compound & space group & functional & L* (CIELAB colour) & redness (a*) & b* (CIELAB color) & C* value in CIELAB color space \\
\hline
Ge3 Pd4 Sr2 Y1 & P$\bar{4}$m2 & DFT (r2SCAN) & 76 & 1 & 7 & 7 \\
Pd1 Zn3 Zr12 & P4/mmm & DFT (r2SCAN) & 83 & 0.00 & 8 & 8 \\
ordered TaGa$_{1.5}$Al$_{0.5}$ & C2/m & DFT (r2SCAN) & 78 & 0.00 & 1 & 1 \\
Ag1 N1 Ti3 & Cmcm & DFT (r2SCAN) & 78 & 2 & 4 & 4 \\